Calculated properties

DFT-r2SCAN gives orthorhombic LaNi$_{4}$Sn$_{6}$ (Fmm2, no. 42) a La 5d partial density of states at the Fermi level per eV per La atom of 0.56, a La 4f partial density of states at the Fermi level per eV per La atom of 0.11, a Ni 3d partial density of states at the Fermi level per eV per Ni atom of 0.51, a Sn 5s partial density of states at the Fermi level per eV per Sn atom of 0.082 and a Sn 5p partial density of states at the Fermi level per eV per Sn atom of 0.29.